First-principles data

tetragonal NiAg$_2$Zn$_3$ (space group P4/mmm, no. 123) by SevenNet-0 (machine-learned potential) => lowest zone-center optical phonon frequency (negative if imaginary) 46.45 cm-1
rhombohedral PdNiF$_6$ (space group R-3, no. 148) by r²SCAN => calculated energy band gap 1.4 eV
tetragonal AuFe$_2$Zn (space group P4/mmm, no. 123) by HSE => calculated energy band gap 0.0 eV
rhombohedral Ga$_2$Al$_2$BP$_5$ (space group R3m, no. 160), lattice fixed to that of Ga$_2$Al$_2$BAs$_5$ by HSE => calculated minimum direct band gap 1.344 eV